Calculated properties

Compound; Space group; Case; Method; Calculated band gap [eV]
Ca₂GeS₄; P2₁/m, monoclinic; cell parameters taken from Sr₂GeS₄; TASK; 3.28